Computed values

DFT-r2SCAN predicts that a Ga atom (bonded to 5 O; 3.49 Å from the defect) at an O vacancy holding two H (charge 0; as two H on metals; the missing O was bonded to 3 Ga; nearest metals Ga at 1.7 Å, Ga at 1.9 Å, Ga at 2.3 Å, Ga at 3.3 Å and Ga at 3.4 Å) in a-Ga-Zn-O (cation ratio Ga:Zn = 5:1) (remark: not checked against measurements; a learned potential made the glass; with the core hole its sign may differ) has an initial-state Ga 1s binding-energy shift (relative to its element's mean in the defect-free film) of 0.18 eV and an initial-state Ga 1s binding-energy shift (relative to the same atom without the defect) of 0.07 eV.
ωB97M-V//r2SCAN+rVV10 predicts that C2H4 adsorbate on a fluorinated m-ZrO2(-111) slab, 18.0 F atoms/nm² (undissociated, 0.75 molecules/nm²) (remark: not checked against measurements; the surface is metastable, as it has a lower form) has an adsorption energy (negative if bound) of -0.51 eV.